When hexagonal YV$_3$Co$_3$Sn$_6$ [P6mm, hexagonal] is calculated with r²SCAN (remark: the magnetic order is undecided), the maximum atomic magnetic moment μ$_{max}$ is 1.50 Bohr magnetons, the saturation magnetization is 0.00 T, the modulus of the electron spin polarization P(E$_F$) is 0.00 % and the ferromagnetic stabilization energy relative to the lowest competing magnetic order is -2 meV per magnetic atom.